DFT results

- trigonal Mg$_{2}$HgZn$_{5}$Te$_{8}$ in P3m1: PET-OMat-S+D3(BJ) (machine-learned potential) c$_{44}$ 13.52 GPa, ν$_{H}$ 0.332, longitudinal sound speed in the polycrystalline material 3.445 km s⁻¹, isotropic aggregate V$_{S}$ 1.728 km s⁻¹, Debye temperature derived from elastic moduli 185.3 K
- rhombohedral In$_{3}$Ga$_{3}$AlSb$_{7}$ in R3m: hybrid DFT (HSE06) computed band-gap energy 0.3 eV
- Co5Al3 in Im-3m: DFT (PBEsol) average volume per atom 11 Å^3/atom
- FeMnNi in I4mm, on the lattice of FePdNi: PBEsol+DMFT largest lasting magnetic moment of any d shell in the paramagnetic regime 3.312 μB, maximum short-time (τ = 0) d-shell moment 3.527 μB
- monoclinic ZnInGe$_{3}$ in Cm: DFT (PBEsol) density 6.514 g/cm³, mean distance to the closest neighbouring atom 2.671 Å, a-axis length 6.277 Å, lattice parameter b 6.279 Å, lattice parameter c 6.021 Å, lattice angle β of the conventional cell 121.2 deg
- tetragonal Fe$_{2}$Cu$_{3}$ in I4/mmm: DFT (PBEsol) bulk elastic modulus 171 GPa
- orthorhombic Sr$_{2}$Bi$_{2}$O$_{7}$ in Imma, ε$_{biax}$ = -0.5% in the (010) plane: hybrid DFT (HSE06) computed band-gap energy 1.8 eV
- orthorhombic Ag$_{2}$SnSeTe$_{2}$ in Cmc2$_{1}$: DFT (r2SCAN) lowest optical-branch frequency at the BZ center (negative for an imaginary mode) 21.81 cm^-1